Measurements on Al on Al2O3 find a Schottky barrier for electrons of 1.5 eV (film, barrier 1 of asymmetric Al-Al2O3-Al tunnel junction, tunnel current temperature dependence). r²SCAN+rVV10 with HSE06 band edges predicts that the interface between Al (001) and Al₂O₃ (100) (β-gallia structure) has an Ec − EF at the interface of 3.22 eV.
r²SCAN+rVV10 with HSE06 band edges predicts that the tetragonal Nb₅Se₄ (100)/SiC (110) (F4̄3m) interface (remark: this method failed a lab check: a barrier's change between two metals on one substrate) has an Ec − EF at the interface of 0.52 eV and an EF − Ev at the interface of 1.70 eV.
r²SCAN+rVV10 with HSE06 band edges gives the D88 Ti₅Si₃ (101̄0)/cubic Y₂O₃ (110) interface (remark: this method failed a lab check: a barrier's change between two metals on one substrate) an Ec − EF at the interface of 0.87 eV and an EF − Ev at the interface of 4.80 eV.
r²SCAN with hybrid band edges gives an InGaAs₂ channel with an a-MgO dielectric (remark: a learned potential made the glass; this method failed its lab check) a conduction band step from InGaAs₂ to MgO of 2.218 eV and a valence band step from MgO to InGaAs₂ of 2.922 eV.
r²SCAN with HSE06 band edges gives a film of Pt₂Sn₃ on AlN (0001̄) (remark: this method failed its lab check) an Ec − EF at the interface of 3.37 eV and an EF − Ev at the interface of 2.24 eV.
r²SCAN+rVV10 with HSE06 band edges gives the L12 Ni₃Si (111)/tetragonal AgLaOS (102) interface (remark: this method failed a lab check: a barrier's change between two metals on one substrate) an Ec − EF at the interface of 1.11 eV and an EF − Ev at the interface of 1.28 eV.
r²SCAN with HSE06 band edges predicts that a film of MoSi₂ on Si (110), with segregated Pd (remark: this method failed its lab check) has an Ec − EF at the interface of 0.70 eV and an EF − Ev at the interface of 0.42 eV.
r²SCAN+rVV10 with HSE06 band edges predicts that P4/mmm BaNb4O6(100) on Pmc21 ScAlN2(110) [wurtzite (10-10)] (remark: this method failed a lab check: a barrier's change between two metals on one substrate) has an Ec − EF at the interface of 1.36 eV and an EF − Ev at the interface of 2.85 eV.
r²SCAN with HSE06 band edges predicts that YIn on GaAs(001) (remark: this method failed its lab check) has an Ec − EF at the interface of 0.49 eV and an EF − Ev at the interface of 0.74 eV.
r²SCAN+rVV10 with HSE06 band edges gives single-layer arsenene on a NiSi₂ (111) electrode (remark: the sheet didn't stay whole; this method failed a lab check: a barrier's change between two contacts, against spectra) an Ec − EF at the interface of 0.892 eV and an EF − Ev at the interface of 1.213 eV.
r²SCAN+rVV10 with HSE06 band edges predicts that the interface between Mg (0001) and Sc₂O₃ (110) (bixbyite structure) has an Ec − EF at the interface of 1.61 eV.
r²SCAN+rVV10 with HSE06 band edges predicts that single-layer WSi₂N₄ on an Ag (100) electrode (remark: this method failed a lab check: a barrier's change between two contacts, against spectra) has an Ec − EF at the interface of 0.642 eV and an EF − Ev at the interface of 2.052 eV.
r²SCAN+rVV10 with HSE06 band edges gives the tetragonal CuAl₂ (110)/orthorhombic ScAlN₂ (010) [wurtzite (10-10)] interface (remark: this method failed a lab check: a barrier's change between two metals on one substrate) an Ec − EF at the interface of 1.46 eV and an EF − Ev at the interface of 2.75 eV.
HSE06 hybrid DFT predicts that Ga substituting for Si at the ZrSi₂(010)/Si(001) interface (1.69×10¹⁴ atoms/cm²) (remark: a lone dopant may differ; an idealized interface; the same calculation in r2SCAN failed its lab check) has an n-type Schottky barrier ΦBn of 0.42 eV and a φB,p of 0.73 eV.
r²SCAN with HSE06 band edges predicts that a film of Hf₂Si on ZnSe (001) (remark: this method failed its lab check) has an Ec − EF at the interface of 0.66 eV and an EF − Ev at the interface of 1.63 eV.
r²SCAN with HSE06 band edges gives a film of RhGa on GaN (0001̄) (remark: this method failed its lab check) an Ec − EF at the interface of 2.02 eV and an EF − Ev at the interface of 1.14 eV.